Crystal, Theory, Remark, Bond dissociation enthalpy at 298 K [kJ/mol], Gibbs energy of reaction at 298 K and 1 bar [kJ/mol], Gibbs energy of reaction at 500 K and 1 bar [kJ/mol], Gibbs energy of reaction at 700 K and 1 bar [kJ/mol]
gas-phase reaction Pd(OAc)2 → Pd(OAc) + OAc, ωB97M-V//PBE0-D3(BJ), not checked against measurements, 333.0, 269, 224, 180